First-principles data

formula & symmetry & case & theory & IP [eV] \\
\hline
orthorhombic TlO4Cl & #62 & (001) face, 11.2 Å film & HSE & 8.44 \\
rhodium(III) oxide & #60 & (100) face, 10.8 Å film & GGA-PBEsol & 4.67 \\
AlGa4P4Sb & #8 & (010) face, 7.9 Å film & HISS+SOC & 5.92 \\
Zn3HgSe4 & #156 & (11-20) face, 8.1 Å film & r²SCAN & 5.93 \\
CaBiO2I & I4mm & (100) surface, 8.0 Å film & r²SCAN & 5.50 \\
SbGaS2Te & Cc & (010) surface, 18.6 Å film & LDA & 5.32 \\
magnesium bismuthide & #167 & (0001) face, 11.5 Å film & GGA-PBEsol & 5.13 \\
Rb2GeClBr3 & #71 & (100) face, 10.3 Å film & HSE & 5.17 \\